First-principles data

Formula, Symmetry, Case, Method, Formation energy [eV]
Ca2YCu9, C2/m, "neutral Ca vacancy, 36-atom cell, from the pure elements", r2SCAN, 0.85